First-principles data

| Formula | System | Functional | Remark | Quadrupole coupling C_Q of ⁶⁷Zn [MHz] |
|---|---|---|---|---|
| a-InGaZnO$_4$ obtained at a quenching rate of 270 K ps⁻¹ | Zn atom (bonded to 4 O; 2.55 Å from the defect) at an O vacancy holding two H (charge +2; as one H on metal and a hydroxyl; the missing O was bonded to 2 In, 1 Ga and 1 Zn; nearest metals Ga at 1.7 Å, Zn at 2.2 Å, In at 2.3 Å, In at 2.3 Å and In at 3.7 Å) | LAK on r2SCAN geometries | such values missed their lab check; a learned potential made the glass | -36.8 |